Simulation summary

gold at the commensurate interface between Cu(111) and the Ta-terminated (0001) surface of trigonal Ta₂N, solute coverage 1 atom per 0.72 nm², 13:9 coincidence cell, 13.9° rotation, Ta₂N strained -1.2% and -1.2% by DFT (r2SCAN) (remark: not checked against measurements; an idealized interface, with no sites tried inside the Ta2N; the conductor would break within itself first) → solute segregation energy to the free Ta₂N fracture surface relative to a substitutional site in bulk Cu (negative if bound) -0.84 eV
α-cristobalite SiO2(101) with 4.9 single silanols per nm², reaction Sn-O-H* + InMe3 → Sn-O-InMe2* + CH4 (next cycle's ligand exchange; following O-H* + SnCl4 → O-SnCl3* + HCl and then O-SnCl3* + H2O → O-SnCl2(OH)* + HCl and then O-SnCl2(OH)* + H2O → O-SnCl(OH)2* + HCl and then O-SnCl(OH)2* + H2O → O-Sn(OH)3* + HCl; the grafted Sn is bonded to one O and one OH of the surface), 1.63 nm² cell by RPBE//r2SCAN+rVV10 (remark: r2SCAN+rVV10 missed its lab check on barriers; other bonds change too; the starting surface has a lower form) → activation energy from the adsorbed state 0.49 eV, transition state energy ETS referenced to the non-interacting reactants 0.65 eV, activation barrier for the reverse reaction, starting from the adsorbed products 1.69 eV, overall barrier Eb (biggest climb from any state to a downstream state, up to and including desorption) 0.65 eV
amorphous indium gallium zinc oxide with an atomic ratio of In:Ga:Zn = 2:1:3, Zn atom (with a share of the trapped electrons; neighbours O at 1.92, 2.02 and 2.05 Å; nearest metal In at 2.55 Å; 6.4 Å from the defect) at an O vacancy holding one H (charge -1; as H on metal; the missing O was bonded to 3 In and 1 Zn; nearest metals In at 2.0 Å, Zn at 2.4 Å, In at 2.4 Å, In at 2.5 Å and Zn at 2.9 Å) by HSE06 on r2SCAN geometries (remark: such values missed their lab check; a learned potential made the glass; metals trap two of the electrons, and in HSE06 such forms are almost never as stable as charge +1; includes a lasting rearrangement of the glass; the sign means little, as η is near 1) → ⁶⁷Zn NQCC (C_Q) -20.6 MHz, electric field gradient asymmetry parameter 0.98
gas-phase dissociative ionization e⁻ + SnH2(NMe2)2 → SnH(NMe2)2 + H⁺ + 2 e⁻ by CCSD(T)//ωB97X-D3(BJ) (remark: not checked against measurements) → 0 K thermochemical threshold energy 16.60 eV
amorphous hydrogenated silicon with 10 at.% hydrogen content (simulated as H₁₂Si₁₀₈), reaction Si-H + HBr → Si-Br + H2 of one molecule with one Si-H bond, at one 1.5 Å bond picked as typical, with the attacked Si bonded to H at 1.50, Si at 2.33, Si at 2.35 and Si at 2.48 Å, and the leaving H to 1 Si, at the transition state by r2SCAN+rVV10 (remark: a learned potential made the glass) → atoms-in-molecules (AIM) charge on the Si undergoing attack 0.12 e, atoms-in-molecules (AIM) net charge of the leaving hydrogen -0.30 e, Bader charge on the Br atom of the molecule -0.55 e, net Bader charge on the transferring H 0.15 e
a-Al₂O₃/a-InGa₃Zn₂O₈ stack, O atom (bonded to 1 Ga at 1.84 Å and 2 Zn at 1.89 to 1.92 Å; 2.7 Å from the defect's centre; 1.4 Å into the amorphous InGa3Zn2O8 from the interface) at a Ga vacancy with added H (charge -2; 1.6 Å into the amorphous InGa3Zn2O8 from the interface) in a stack by hybrid DFT (HSE06) (remark: one small model of the interface; includes a wider rearrangement of the stack; atoms move off their sites) → oxygen partial atomic charge (IAO scheme, ground state) -1.13 e
corundum (aluminium oxide), complex of a Hf-for-Al substitution and interstitial O, charge 0, spin 1/2, about C1 symmetry, nucleus: O with 3 Al at 1.84 to 1.98 Å and 1 O at 1.88 Å, with the most spin by hybrid DFT (HSE06) (remark: this charge is never the stable one) → ¹⁷O hyperfine coupling (Axx + Ayy + Azz)/3 -61.5 MHz, axial component of the ¹⁷O hyperfine tensor, (A∥ − A_iso)/2 -92.3 MHz, ¹⁷O quadrupole coupling constant -6.53 MHz, asymmetry parameter η 0.59, Voronoi spin population of the atom 0.527 electrons, integrated s spin density inside the atomic PAW sphere 0.011 electrons
Pb-substituted InP (F-43m, 3.12% Pb occupancy on the In site, 6.1×10²⁰ cm⁻³), neutral dopant repeated periodically, cell clamped at the dopant-free r2SCAN+rVV10 lattice, SO coupling ignored by TASK on r2SCAN geometries (remark: not checked against measurements; one dopant per cell can't show mixed charge states) → free-carrier-to-dopant ratio n_free/N_dop (carriers in host bands) 0.00
indium monoantimonide, Mn-for-In substitution by DD-RSH-CAM (remark: a further charge may be stable; this method missed its lab check) → highest stable charge q 0.00 e, lowest thermodynamically stable charge state -1 e
reaction Ni(EtCp)2* + H* → Ni(EtCp)* + EtCpH* on Al-terminated Ni2Al3(10-11), EtCpH: 1-ethylcyclopentadiene by rev-vdW-DF2 (remark: this method puts whole depositions too far uphill) → reaction energy relative to isolated adsorbed species, without coadsorbate interactions -2.98 eV
hydroxylated monoclinic HfO₂(1̄11) slab carrying 2.3 bridging and 2.3 terminal OH groups per square nanometer, those unreacted O-H bonds that were held in place (3 per cell) around the step O-H* + SiH3(NSi2H6) → O-SiH3* + disilazane, 1.3 nm² per periodic cell by finite-field PBEsol (remark: not checked against measurements; the product may have lower forms; each bond is taken as a local mode) → summed IR stretch intensity (after the step, E ⊥ surface) 59 km/mol
gaseous InMe3, name: trimethylindium (TMIn) by binary-encounter-Bethe (BEB) theory on G0W0 levels//ωB97X-D3(BJ) (remark: this method missed its lab check) → peak value of the total electron ionisation cross-section Q_ion 14.7 Å²
substitutional silver on an tungsten site in a-W₆₄B₂₀N₁₆, averaged over the different sites by DFT (r2SCAN) (remark: not checked against measurements; a learned potential made the glass; only 2 sites gave a value; sites were chosen for an easy hop of the host's atom) → dopant–vacancy pair binding energy, adjacent W vacancy, positive if attractive 0.84 eV, migration barrier into a neighboring W vacancy 0.21 eV, ΔEa vs W self-diffusion, vacancy hop (barrier difference − binding) -1.52 eV
bare c(4×4)β-reconstructed GaAs(001) surface, reaction Sb(CH3)3(g) → Sb(CH3)2* + CH3* (dissociative adsorption) at the two atoms of one dimer (bare As and bare As), central dimer of the block, 1.28 nm² surface cell by RPBE//r2SCAN+rVV10 (remark: not checked against measurements) → binding energy before reaction (negative if bound) 0.17 eV, reaction energy at the most stable site found, from separated reactants to product 0.28 eV
aqueous Al-P scission with HF as the etching species (AlCl₂(H₂O)-PH₂ cluster for AlP), plus 3 explicit H2O, etchant conc. 1 M, route beginning with attachment of the incoming group to the metal by DLPNO-CCSD(T)/CBS//B3LYP-D4 plus ωB97M-V/SMD solvation (remark: this method missed its lab check; the change with temperature is unreliable; the metal has fewer neighbors than in many solids, so may react far more easily than its film; the metal may hold too few waters; ωB97M-V's barriers on metals are below measured ones) → log10 of the Eyring rate constant per bond (s⁻¹) at 80 °C and 1 M etchant 4.4
isolated neutral Hf–Hg atom pair, lowest-energy state found, with respect to the isolated atoms by scalar-relativistic MP2 (remark: not checked against measurements; lacks spin-orbit coupling, which matters here) → potential energy of interaction with the atoms 1.8 Å apart 10.91 eV, potential energy of interaction with the atoms 2 Å apart 4.579 eV, potential energy of interaction with the atoms 2.2 Å apart 1.640 eV, potential energy of interaction with the atoms 2.4 Å apart 0.371 eV, potential energy of interaction with the atoms 2.6 Å apart -0.132 eV, potential energy of interaction with the atoms 2.8 Å apart -0.287 eV